crystal & symmetry & system & method & remark & result \\
\hline
c-Si & - & nitrogen–carbon complex ($\mathrm{N_{i}}$–$\mathrm{C_{i}}$), charge -1, Cs symmetry, local vibrational mode: the 3rd highest of 6 & RPBE at r²SCAN's lattice & - & harmonic wavenumber (64-site cell, one k-point) 787 cm-1 \\
alpha-quartz SiO$_2$ & No. 154 & hafnium–carbon complex ($\mathrm{Hf_{Si}}$–$\mathrm{C_{Si}}$), charge 0, C1 symmetry, local vibrational mode: the highest of 5, in a phonon gap & RPBE at r²SCAN's lattice & its lab check passed, but had no case like this; the structure may be metastable in r2SCAN & harmonic wavenumber 998 cm-1 \\